Computed values

MnP-type PtGe in Pnma, (100) surface, 11.4 Å film | DFT (PBE) (remark: doubtful: it includes the strain energy of another functional's geometry) | surface energy σ: 1.23 J/m2
AuCuSn8 in C222, No. 21, (010) face, 17.4 Å film | DFT (PBEsol) | surface energy σ: 0.45 J/m2
Si2CGe in Cm, No. 8, (010) face, 5.1 Å film | PET-MAD-S 1.6 (machine-learned potential) | surface energy σ: 1.29 J/m2
InGaAl2N4 in Cm, No. 8, (010) face, 4.8 Å film | PBE+D3(BJ) (remark: doubtful: it includes the strain energy of another functional's geometry) | surface energy σ: 2.08 J/m2
HfNbN2 in Pmmn, (001) surface, 10.5 Å film | DFT (PBEsol) | surface energy σ: 2.47 J/m2
Pt3PdBi8 in R-3, (0001) surface, 3.9 Å film | DFT (PBE) | surface energy σ: 0.33 J/m2
LaRhSi3 in I4mm, No. 107, (100) face, 4.2 Å film | MACE-MPA-0 (machine-learned potential) | surface energy σ: 1.09 J/m2
MoCrAl in I4mm, No. 107, (110) face, 10.8 Å film | PBE+rVV10L (remark: doubtful: it includes the strain energy of another functional's geometry) | surface energy σ: 2.46 J/m2
FeCoPd2 in Pmmm, No. 47, (110) face, 8.7 Å film | DFT (PBE) | surface energy σ: 1.55 J/m2
ordered Cd0.5Zn0.5Te in Cm, No. 8, (010) face, 6.6 Å film | DFT (PBE) (remark: doubtful: it includes the strain energy of another functional's geometry) | surface energy σ: 0.23 J/m2
h-scandium nitride, (11-20) face, 9.2 Å film | DFT (PBEsol) | surface energy σ: 1.56 J/m2
Al3P2As in Imm2, No. 44, (010) face, 11.8 Å film | DFT (PBEsol) | surface energy σ: 0.98 J/m2